Computed values

Crystal, Symmetry, Functional, Remark, Result, lab value
CsCuO, Pnma, HSE06, -, "κ_L along a at room temperature (HSE06, BTE) 0.49 W m⁻¹ K⁻¹; lattice thermal conductivity along the b axis at room temperature from the Boltzmann transport equation with HSE06 1.75 W m⁻¹ K⁻¹; κ_L,c (300 K, BTE, HSE06) 0.49 W m⁻¹ K⁻¹; κ-weighted median phonon MFP (HSE06, BTE, 300 K) 2.7 nm; average lattice thermal conductivity without isotope scattering at room temperature from the Boltzmann transport equation using HSE06 0.97 W m⁻¹ K⁻¹; 4-phonon scattering normalised by total scattering for heat-transporting modes at room temperature (phonon Boltzmann equation, HSE06 hybrid DFT) 25.7 %", -
CsCuPTe2Se, P21/c, HSE06, -, "κ_L along a at room temperature (HSE06, BTE) 0.47 W m⁻¹ K⁻¹; lattice thermal conductivity along the b axis at room temperature from the Boltzmann transport equation with HSE06 0.39 W m⁻¹ K⁻¹; κ_L,c (300 K, BTE, HSE06) 0.77 W m⁻¹ K⁻¹; κ-weighted median phonon MFP (HSE06, BTE, 300 K) 15.9 nm; average lattice thermal conductivity without isotope scattering at room temperature from the Boltzmann transport equation using HSE06 0.46 W m⁻¹ K⁻¹; 4-phonon scattering normalised by total scattering for heat-transporting modes at room temperature (phonon Boltzmann equation, HSE06 hybrid DFT) 14.0 %", -
Be2AlPN4, Pmn21, HSE06, -, "κ_L along a at room temperature (HSE06, BTE) 116.50 W m⁻¹ K⁻¹; lattice thermal conductivity along the b axis at room temperature from the Boltzmann transport equation with HSE06 86.27 W m⁻¹ K⁻¹; κ_L,c (300 K, BTE, HSE06) 107.90 W m⁻¹ K⁻¹; κ-weighted median phonon MFP (HSE06, BTE, 300 K) 192.2 nm; average lattice thermal conductivity without isotope scattering at room temperature from the Boltzmann transport equation using HSE06 103.77 W m⁻¹ K⁻¹; 4-phonon scattering normalised by total scattering for heat-transporting modes at room temperature (phonon Boltzmann equation, HSE06 hybrid DFT) 1.5 %", -
In2AlN3, Cmc21, HSE06, -, "κ_L along a at room temperature (HSE06, BTE) 47.70 W m⁻¹ K⁻¹; lattice thermal conductivity along the b axis at room temperature from the Boltzmann transport equation with HSE06 54.31 W m⁻¹ K⁻¹; κ_L,c (300 K, BTE, HSE06) 56.37 W m⁻¹ K⁻¹; κ-weighted median phonon MFP (HSE06, BTE, 300 K) 403.2 nm; average lattice thermal conductivity without isotope scattering at room temperature from the Boltzmann transport equation using HSE06 53.09 W m⁻¹ K⁻¹; 4-phonon scattering normalised by total scattering for heat-transporting modes at room temperature (phonon Boltzmann equation, HSE06 hybrid DFT) 3.6 %", -
monoclinic TiGe7O16, "P2, no. 3", HSE06, -, "κ_L along a at room temperature (HSE06, BTE) 19.03 W m⁻¹ K⁻¹; lattice thermal conductivity along the b axis at room temperature from the Boltzmann transport equation with HSE06 16.25 W m⁻¹ K⁻¹; κ_L,c (300 K, BTE, HSE06) 20.61 W m⁻¹ K⁻¹; κ-weighted median phonon MFP (HSE06, BTE, 300 K) 87.2 nm; average lattice thermal conductivity without isotope scattering at room temperature from the Boltzmann transport equation using HSE06 19.09 W m⁻¹ K⁻¹; 4-phonon scattering normalised by total scattering for heat-transporting modes at room temperature (phonon Boltzmann equation, HSE06 hybrid DFT) 2.0 %", -
SmBiAl2Mo2O12, Pc, HSE06, -, "κ_L along a at room temperature (HSE06, BTE) 2.72 W m⁻¹ K⁻¹; lattice thermal conductivity along the b axis at room temperature from the Boltzmann transport equation with HSE06 2.88 W m⁻¹ K⁻¹; κ_L,c (300 K, BTE, HSE06) 3.61 W m⁻¹ K⁻¹; κ-weighted median phonon MFP (HSE06, BTE, 300 K) 44.4 nm; average lattice thermal conductivity without isotope scattering at room temperature from the Boltzmann transport equation using HSE06 3.09 W m⁻¹ K⁻¹; 4-phonon scattering normalised by total scattering for heat-transporting modes at room temperature (phonon Boltzmann equation, HSE06 hybrid DFT) 4.8 %", -
HfZrTa2O9, C2/m, HSE06, -, "κ_L along a at room temperature (HSE06, BTE) 3.53 W m⁻¹ K⁻¹; lattice thermal conductivity along the b axis at room temperature from the Boltzmann transport equation with HSE06 6.61 W m⁻¹ K⁻¹; κ_L,c (300 K, BTE, HSE06) 2.57 W m⁻¹ K⁻¹; κ-weighted median phonon MFP (HSE06, BTE, 300 K) 13.4 nm; average lattice thermal conductivity without isotope scattering at room temperature from the Boltzmann transport equation using HSE06 4.26 W m⁻¹ K⁻¹; 4-phonon scattering normalised by total scattering for heat-transporting modes at room temperature (phonon Boltzmann equation, HSE06 hybrid DFT) 11.5 %", -
K6NaCaSc(CN2)6, P2/m, HSE06, -, "κ_L along a at room temperature (HSE06, BTE) 1.41 W m⁻¹ K⁻¹; lattice thermal conductivity along the b axis at room temperature from the Boltzmann transport equation with HSE06 1.15 W m⁻¹ K⁻¹; κ_L,c (300 K, BTE, HSE06) 0.97 W m⁻¹ K⁻¹; κ-weighted median phonon MFP (HSE06, BTE, 300 K) 5.1 nm; average lattice thermal conductivity without isotope scattering at room temperature from the Boltzmann transport equation using HSE06 1.20 W m⁻¹ K⁻¹; 4-phonon scattering normalised by total scattering for heat-transporting modes at room temperature (phonon Boltzmann equation, HSE06 hybrid DFT) 24.3 %", -
rhombohedral GaCrF6, "R32, no. 155", HSE06, without scattering by spins, "κ_L along a at room temperature (HSE06, BTE) 6.92 W m⁻¹ K⁻¹; lattice thermal conductivity along the b axis at room temperature from the Boltzmann transport equation with HSE06 6.92 W m⁻¹ K⁻¹; κ_L,c (300 K, BTE, HSE06) 9.75 W m⁻¹ K⁻¹; average lattice thermal conductivity without isotope scattering at room temperature from the Boltzmann transport equation using HSE06 7.87 W m⁻¹ K⁻¹; lattice thermal conductivity along the most conductive direction at room temperature from the Boltzmann transport equation with HSE06 9.75 W m⁻¹ K⁻¹", -
monoclinic LaY7O12, "C2/c, no. 15", HSE06, -, "κ_L along a at room temperature (HSE06, BTE) 7.88 W m⁻¹ K⁻¹; lattice thermal conductivity along the b axis at room temperature from the Boltzmann transport equation with HSE06 7.83 W m⁻¹ K⁻¹; κ_L,c (300 K, BTE, HSE06) 7.86 W m⁻¹ K⁻¹; κ-weighted median phonon MFP (HSE06, BTE, 300 K) 98.4 nm; average lattice thermal conductivity without isotope scattering at room temperature from the Boltzmann transport equation using HSE06 7.85 W m⁻¹ K⁻¹; 4-phonon scattering normalised by total scattering for heat-transporting modes at room temperature (phonon Boltzmann equation, HSE06 hybrid DFT) 3.0 %", -
Sr4HfO6, R-3c, HSE06, -, "κ_L along a at room temperature (HSE06, BTE) 2.23 W m⁻¹ K⁻¹; lattice thermal conductivity along the b axis at room temperature from the Boltzmann transport equation with HSE06 2.23 W m⁻¹ K⁻¹; κ_L,c (300 K, BTE, HSE06) 3.38 W m⁻¹ K⁻¹; κ-weighted median phonon MFP (HSE06, BTE, 300 K) 15.7 nm; average lattice thermal conductivity without isotope scattering at room temperature from the Boltzmann transport equation using HSE06 2.61 W m⁻¹ K⁻¹; 4-phonon scattering normalised by total scattering for heat-transporting modes at room temperature (phonon Boltzmann equation, HSE06 hybrid DFT) 9.8 %", -
ramsdellite TiO2, "Pnma, no. 62", HSE06, -, "κ_L along a at room temperature (HSE06, BTE) 4.13 W m⁻¹ K⁻¹; lattice thermal conductivity along the b axis at room temperature from the Boltzmann transport equation with HSE06 9.17 W m⁻¹ K⁻¹; κ_L,c (300 K, BTE, HSE06) 4.32 W m⁻¹ K⁻¹; κ-weighted median phonon MFP (HSE06, BTE, 300 K) 20.9 nm; average lattice thermal conductivity without isotope scattering at room temperature from the Boltzmann transport equation using HSE06 5.89 W m⁻¹ K⁻¹; 4-phonon scattering normalised by total scattering for heat-transporting modes at room temperature (phonon Boltzmann equation, HSE06 hybrid DFT) 13.5 %", "TiO2 (phase not stated): thermal conductivity 12.6 W/(m K) (along c, 309 K); TiO2 (tetragonal): thermal conductivity 8.4 W/(m K) (single crystal, in the basal plane, 298 K)"
monoclinic Cu2MgIn2S5, "Cm, no. 8", HSE06, -, "κ_L along a at room temperature (HSE06, BTE) 5.01 W m⁻¹ K⁻¹; lattice thermal conductivity along the b axis at room temperature from the Boltzmann transport equation with HSE06 6.09 W m⁻¹ K⁻¹; κ_L,c (300 K, BTE, HSE06) 5.22 W m⁻¹ K⁻¹; κ-weighted median phonon MFP (HSE06, BTE, 300 K) 156.0 nm; average lattice thermal conductivity without isotope scattering at room temperature from the Boltzmann transport equation using HSE06 5.42 W m⁻¹ K⁻¹; 4-phonon scattering normalised by total scattering for heat-transporting modes at room temperature (phonon Boltzmann equation, HSE06 hybrid DFT) 16.8 %", -
orthorhombic TlBaMg3V3O12, "Imma, no. 74", HSE06, -, "κ_L along a at room temperature (HSE06, BTE) 1.63 W m⁻¹ K⁻¹; lattice thermal conductivity along the b axis at room temperature from the Boltzmann transport equation with HSE06 1.52 W m⁻¹ K⁻¹; κ_L,c (300 K, BTE, HSE06) 1.51 W m⁻¹ K⁻¹; κ-weighted median phonon MFP (HSE06, BTE, 300 K) 9.2 nm; average lattice thermal conductivity without isotope scattering at room temperature from the Boltzmann transport equation using HSE06 1.56 W m⁻¹ K⁻¹; 4-phonon scattering normalised by total scattering for heat-transporting modes at room temperature (phonon Boltzmann equation, HSE06 hybrid DFT) 10.7 %", -
orthorhombic La2ZnO4, "Pnma, no. 62", HSE06, -, "κ_L along a at room temperature (HSE06, BTE) 3.58 W m⁻¹ K⁻¹; lattice thermal conductivity along the b axis at room temperature from the Boltzmann transport equation with HSE06 4.35 W m⁻¹ K⁻¹; κ_L,c (300 K, BTE, HSE06) 2.61 W m⁻¹ K⁻¹; κ-weighted median phonon MFP (HSE06, BTE, 300 K) 53.6 nm; average lattice thermal conductivity without isotope scattering at room temperature from the Boltzmann transport equation using HSE06 3.52 W m⁻¹ K⁻¹; 4-phonon scattering normalised by total scattering for heat-transporting modes at room temperature (phonon Boltzmann equation, HSE06 hybrid DFT) 7.3 %", -
triclinic TaV2O6, "P1, no. 1", HSE06, without scattering by spins, "κ_L along a at room temperature (HSE06, BTE) 10.91 W m⁻¹ K⁻¹; lattice thermal conductivity along the b axis at room temperature from the Boltzmann transport equation with HSE06 9.15 W m⁻¹ K⁻¹; κ_L,c (300 K, BTE, HSE06) 11.02 W m⁻¹ K⁻¹; average lattice thermal conductivity without isotope scattering at room temperature from the Boltzmann transport equation using HSE06 10.21 W m⁻¹ K⁻¹; lattice thermal conductivity along the most conductive direction at room temperature from the Boltzmann transport equation with HSE06 11.37 W m⁻¹ K⁻¹", -